DFT results

DFT (PBEsol) run on Mn2Co2N (P4/mmm), -1% biaxial strain in the (110) plane finished: net spin moment = 1.09 Bohr magnetons per atom